Computed values

At the r2SCAN meta-GGA level, Hf6Co16Ge7 (Fm-3m) shows a density of 11.02 g/cm³, an energy above competing phases of 22 meV/atom, a cohesive energy of 5.25 eV/atom and a states at Fermi level of 0.38 per eV per atom.
At the HSE06 hybrid DFT level, CsLaTiO₄ (P4/nmm, no. 129) shows a volume of 17 Å³/atom.
At the r2SCAN linear response, Monte Carlo level, LaBi₃Fe₄O₁₂ (R3c, no. 161) shows a Néel temperature by linear response of 661 K.
According to r2SCAN meta-GGA, Cr5ReB4 (Amm2) has a volume of 9 Å³/atom.
Experimentally, LaBO3 (P21/m) has a density of 5.12 g/cm³ (high-temperature monoclinic, X-ray density). According to r2SCANh, high-temperature LaBO₃ has a computed least direct gap of 6.21 eV, a density of 5.13 g/cm³ and an energy above competing phases of 16 meV/atom.
At the r2SCAN+rVV10 level, CsH₃ (R3m, no. 160) shows a volume of 20 Å³/atom.
At the r2SCAN+U+rVV10 level, CsCoCl₃ (P6₃/mmc, no. 194) shows a spin polarisation of a current along its best direction of 0.0 %, a largest altermagnetic splitting of 0.00 eV, a mean altermagnetic splitting of 0.000 eV and a lead of the best altermagnetic order over the best other of -0.2 meV per magnetic atom.
At the PBEsol, quasi-harmonic to first order level, Mg₄Zr₅Ni₆ (Amm2, no. 38) shows a mean linear thermal expansion at 300 K by PBEsol of 10.6 10⁻⁶/K, a mean linear thermal expansion from 300 to 1000 K by PBEsol of 11.2 10⁻⁶/K and a mean Grüneisen parameter at 300 K by PBEsol of 1.43.
According to DFT (PBE), PdCl2 (Immm) has a computed band gap of 0.0 eV.
At the r2SCAN meta-GGA level, LiMnGe (P2₁/m, no. 11) shows a largest atomic moment of 3.73 μB, a magnetisation of 0.00 T, a size of the spin polarisation at Fermi level of 0.0 % and a lead of parallel spins over the best other order of -162.7 meV per magnetic atom.
According to r2SCAN meta-GGA, Mn₂Cu (I4/mmm, no. 139) has a formation energy of -0.1 eV/atom.
At the r2SCAN+rVV10 level, vacancy-ordered double perovskite Cs₂PtBr₆ (Fm-3m, no. 225) shows a density of 5.26 g/cm³, an energy above competing phases of -143 meV/atom and a cohesive energy of 3.08 eV/atom.
Experiment gives POF3 (phase not stated) a density of 1.7 g/cm³ (at the melting point). According to r2SCAN+D4, POF₃ (P-3m1, no. 164) has a density of 2.41 g/cm³ and an energy above competing phases of -21 meV/atom.
According to r2SCAN meta-GGA, Cu2FeVO4 (P21/m) has a density of 5.56 g/cm³, an energy above competing phases of 82 meV/atom and a cohesive energy of 5.10 eV/atom.
According to r2SCAN+U, LiFe₂F₅ (Cmcm, no. 63) has a largest atomic moment of 3.42 μB, a magnetisation of 0.00 T and a lead of parallel spins over the best other order of -12 meV per magnetic atom.
At the r2SCAN+U level, Mn₂MoO₆ (P312, no. 149) shows a density of 5.13 g/cm³ and an energy above competing phases of 64 meV/atom.
At the r2SCAN meta-GGA level, KNaCrO4 (P3m1) shows a density of 2.81 g/cm³, an energy above competing phases of 18 meV/atom and a cohesive energy of 4.49 eV/atom.
According to r2SCAN meta-GGA, Ni4SiP3 (Pm) (no spin) has a shear modulus of 69 GPa and a Young's modulus of 181 GPa.
At the the learned potential PET-OMATPES level, Gd(NH₂)F₂ (P2₁/m, no. 11) shows a height above the crystal of the lowest other structure found, as a learned potential alone relaxes both of -11 meV per atom.
According to r2SCAN meta-GGA, Na2Mo3S13 (Cm) has a net magnetic moment of 0.0 μB/atom.
According to r2SCAN+rVV10, NaBaP (P-62m) has a computed least direct gap of 1.21 eV.
At the rev-vdW-DF2 level, NaNbS₂ (P6₃/mmc, no. 194) shows a formation energy of -1.3 eV/atom.
According to a learned potential, AlRuO4 (I41md) has a height above the crystal of the lowest other structure that a search finds, as a learned potential, and not DFT, relaxes both of 10 meV per atom.
Experiment gives CuI (γ, zincblende, F-43m) a band gap of 3.12 eV (direct). According to HSE06 hybrid DFT, NaCl-type CuI has a computed least direct gap of 3.14 eV.